HSE06-D3(BJ) on r2SCAN+rVV10 geometries gives one B atom on free-standing monolayer h-BN with a tetravacancy centred on a missing N (the N and its three neighbours) whose 6 edge atoms are O (where it lands) (remark: bonds of the sheet break open) a M_tot (spin) of 1 Bohr magnetons and a calculated E_gap(Γ) for a sheet supercell of 68 atoms of 2.70 eV.

hybrid DFT (HSE06) predicts that Au_ad on free-standing ML WSi2N4 (remark: such sites, shapes and spins missed their lab check) has a net spin magnetic moment (q = +1) of 0.0 Bohr magnetons, a d(Au–N) to the nearest neighbour at q = +1 of 2.09 Å, a vertical height of Au above the outermost atomic layer of the monolayer, charge state +1 of 2.14 Å, an atomic charge of Au by Bader partitioning, total charge +1 of 0.48 e, a net spin magnetic moment (q = 0) of 1 Bohr magnetons and a d(Au–N) to the nearest neighbour at q = 0 of 2.60 Å.

hybrid DFT (HSE06) predicts that a silicon vacancy near the interface of silicon pseudomorphic to Si0.75Ge0.25(001) (7.6 Å into the Si0.75Ge0.25 from interface 1, at a site bonded to 1 Ge + 3 Si) (remark: one site in one model) has a net spin magnetic moment in charge state +1 of 1 Bohr magnetons, a shortest Si-Ge internuclear distance across the vacancy with the defect in charge state +1 of 3.06 Å and a Hirshfeld spin on the main spin-bearing atom, Si, q = +1 of 0.45 Bohr magnetons.

hybrid DFT (HSE06) gives the N_O substitutional defect near the SiO2/Al0.25Ga0.75N interface, polar-face model (2.1 Å into the amorphous SiO2 from interface 2, the N face, (000-1), of Al0.25Ga0.75N against SiO2, at a site bonded to 1 Ga + 1 Si) (remark: one site in one model) a net spin magnetic moment in charge state 0 of 1 Bohr magnetons, a nearest-neighbour distance of the N atom (N–Si), q = 0 of 1.668 Å, an IAO-based partial atomic charge on N at total charge 0 of -0.70 e and a Hirshfeld spin on the main spin-bearing atom, N, q = 0 of 0.76 Bohr magnetons.

hybrid DFT (HSE06) predicts that 1T-HfSe2 (monolayer, free-standing), defect: K adatom (remark: a carrier spreads over the cell; such sites, shapes and spins missed their lab check) has a net spin magnetic moment (q = 0) of 1 Bohr magnetons, a d(K–Se) to the nearest neighbour at q = 0 of 3.22 Å, a vertical height of K above the outermost atomic layer of the monolayer, charge state 0 of 2.36 Å and an atomic charge of K by Bader partitioning, total charge 0 of 0.89 e.

hybrid DFT (HSE06) predicts that interstitial Na near the interface of HfO2/SiO2 on Si(001) (model 2) (2.8 Å into the amorphous SiO2 from interface 3, the second interface of SiO2 with HfO2, bonded to 2 O at charge +1) (remark: one site in one model) has a net spin magnetic moment in charge state +1 of 0.00 Bohr magnetons, a nearest-neighbour distance of the Na atom (Na–O), q = +1 of 2.431 Å and an IAO-based partial atomic charge on Na at total charge +1 of 0.87 e.

hybrid DFT (HSE06) predicts that the Ga_Si substitutional defect near the Si3N4/Al0.25Ga0.75N interface, polar-face model (2.8 Å into the amorphous Si3N4 from interface 2, the N face, (000-1), of Al0.25Ga0.75N against Si3N4, at a site bonded to 4 N) (remark: one site in one model) has a net spin magnetic moment in charge state -1 of 0.00 Bohr magnetons, a nearest-neighbour distance of the Ga atom (Ga–N), q = -1 of 1.867 Å and an IAO-based partial atomic charge on Ga at total charge -1 of 0.91 e.

hybrid DFT (HSE06) gives Al_Sn point defect in suspended monolayer SnO (remark: such sites, shapes and spins missed their lab check) a net spin magnetic moment (q = +1) of 0.0 Bohr magnetons, a d(Al–O) to the nearest neighbour at q = +1 of 1.76 Å, an atomic charge of Al by Bader partitioning, total charge +1 of 2.55 e, a net spin magnetic moment (q = 0) of 1 Bohr magnetons, a d(Al–O) to the nearest neighbour at q = 0 of 1.71 Å and an atomic charge of Al by Bader partitioning, total charge 0 of 2.54 e.

HSE06-D3(BJ) on r2SCAN+rVV10 geometries gives one B atom on free-standing monolayer 1H-MoS2 with two S vacancies, one in each face and as close as they can be (at the transition state for passing through) (remark: bonds of the sheet break open) a M_tot (spin) of 1 Bohr magnetons, a maximum magnitude of an atomic moment opposed to the main moment, PAW-sphere integrated of 0.11 Bohr magnetons, a largest on-site moment in the PAW sphere, magnitude of 0.46 Bohr magnetons and a calculated E_gap(Γ) for a sheet supercell of 79 atoms of 0.85 eV.

hybrid DFT (HSE06) predicts that the Ge dangling bond backed by Ge_2O, with added SH, in the interface region of HfO2 on a Ge(001) substrate (0.3 Å into the Ge from interface 2, the lower (001) face of Ge against HfO2) (remark: one site in one model) has a net spin magnetic moment in charge state +1 of 1 Bohr magnetons and a Hirshfeld spin on the main spin-bearing atom, O, q = +1 of 0.47 Bohr magnetons.

hybrid DFT (HSE06) predicts that near-interfacial C_i defect in an a-Al2O3/a-InGaZn4O7 stack (0.1 Å into the amorphous Al2O3 from interface 2, bonded to 2 O + 1 Zn at charge +3, bonded to 1 Ga + 1 O + 1 Zn at charge 0) (remark: one site in one model; the defect moves or rebonds away from this site) has a net spin magnetic moment in charge state +2 of 0.00 Bohr magnetons, a nearest-neighbour distance of the C atom (C–O), q = +2 of 1.277 Å and an IAO-based partial atomic charge on C at total charge +2 of 0.13 e.

hybrid DFT (HSE06) gives Si_3≡Si• with added SH near the interface of Si2N2O on Si(001) (1.0 Å into the Si from interface 2) (remark: one site in one model; its depth differs with its charge) a net spin magnetic moment in charge state 0 of 0.00 Bohr magnetons.

hybrid DFT (HSE06) gives a near-interface Si DB (three Si back bonds) with extra S in HfO2/Si(001) (0.6 Å into the Si from interface 1, the upper (001) face of Si against HfO2) (remark: one site in one model; the passivant also bonds to other atoms; the defect moves or rebonds away from this site) a net spin magnetic moment in charge state 0 of 1 Bohr magnetons, a nearest-neighbour distance of the S atom (S–Si), q = 0 of 2.129 Å, an IAO-based partial atomic charge on S at total charge 0 of -0.39 e and a Hirshfeld spin on the main spin-bearing atom, Si, q = 0 of 0.51 Bohr magnetons.

hybrid DFT (HSE06) gives the O interstitial near the interfaces of a Hf0.5Zr0.5O2/SiO2/Si(001) gate stack (0.9 Å into the amorphous SiO2 from interface 1, the upper (001) face of Si against SiO2, bonded to 2 Si at charge +1, bonded to 2 Si at charge -2) (remark: one site in one model; its rebonding leaves an atom further out short of a bond; the defect moves or rebonds away from this site) a net spin magnetic moment in charge state +1 of 1 Bohr magnetons, a nearest-neighbour distance of the O atom (O–Si), q = +1 of 1.626 Å, an IAO-based partial atomic charge on O at total charge +1 of -0.91 e and a Hirshfeld spin on the main spin-bearing atom, Si, q = +1 of 0.33 Bohr magnetons.

DFT (r2SCAN) predicts that one excess Sn atom in amorphous Si-rich silicon nitride (SiN) hydrogenated to 13 at.% H (charge +1, mean over cells' lowest sites) (remark: the glass is a bond-switching model) has a total spin moment of the cell of 1 Bohr magnetons.

HSE06+D3(BJ) predicts that H at an N vacancy near the interface of hexagonal BN with monolayer WSe2 (1.9 Å into the h-BN from interface 1) (remark: one site in one model) has a net spin magnetic moment in charge state +2 of 0.00 Bohr magnetons, a nearest-neighbour distance of the H atom (H–B), q = +2 of 1.425 Å and an IAO-based partial atomic charge on H at total charge +2 of 0.00 e.